We ran r2SCAN on B1 S3 Te4 Y8 [No. 166] and found that its lattice constant a is 8.113 Å and its lattice constant c is 21.01 Å.